First-principles data

Co3In2Ge2 (Immm) by r²SCAN => theoretical density 8.68 g/cm³, formation energy ΔE_cp relative to the most competing phases 165 meV/atom, E_coh 3.72 eV/atom, DOS at E_F 0.43 per eV per atom
NaRhTe2 (P-3m1) by r²SCAN => volume per atom 25.1 Å^3/atom
VSb4O12 (P1) by r2SCAN+U (remark: the magnetic order is undecided) => maximum atomic magnetic moment μ_max 0.78 μB, net magnetization 0.06 T, energy of the lowest non-ferromagnetic order relative to the ferromagnetic state 0.0 meV per magnetic atom
(01-12)-oriented LiAgF2 surface (R-3m) by r²SCAN => surface energy γ 0.31 J/m^2